Computed values

* Cu-Zn-Pd compound Cu₃ZnPd₂ (P3̄m1): PBEsol (remark: doubtful: the cell and its end members may not have kept one structure) formation energy referenced to the Pm3̄m phases of CuZn and CuPd -54.36 meV atom⁻¹